Simulation summary

compound; symmetry; system; functional; remark; magnetic moment per atom [μ_B/atom]
AlFeLa2O6; P4/mmm; P = 3 GPa; RPBE; doubtful; 0.3